Formula; Symmetry; Method; Result
Cl₈CuMg₃; C2/m, no. 12; r²SCAN+rVV10; m_e* along b 48 m_e
gunningite (ZnSO₄·H₂O); -; r²SCAN; "electron effective mass at 6° from [10−1] 0.48 m_e; m_e* along b 0.51 m_e; effective electron mass m*_e (∥ [101]) 0.53 m_e"
Ag₂Cl₈KU; P-1, no. 2; r²SCAN+U; "electron effective mass at 11° from [011] 5.6 m_e; effective mass m_n* for electrons 3° away from the a axis 12 m_e"
B₄CeFe₃O₁₂; R32, no. 155; r²SCAN+U; effective mass of electrons in the (001) plane 36 m_e
K₂OSe₃U; Immm, no. 71; r²SCAN+rVV10; "m_e* along b 1.6 m_e; electron effective mass along a 3.3 m_e"
LiNiO₂; C2/m, no. 12; r²SCAN+U; "electron effective mass at 4° from [101] 1.6 m_e; m_e* along b 2.1 m_e; electron effective mass at 4° from [10−1] 8.8 m_e"
Tl2Hg2PdCl8; C2/m; r²SCAN+rVV10; "m_e* along b 0.86 m_e; CB effective mass m_e* at 13° from the a* direction 18 m_e"
CsInS₂; C2/c, no. 15; r²SCAN+rVV10; "electron effective mass in a direction tilted 4 degrees from the perpendicular to the ab plane 0.40 m_e; m_e* perpendicular to that axis 0.30 m_e"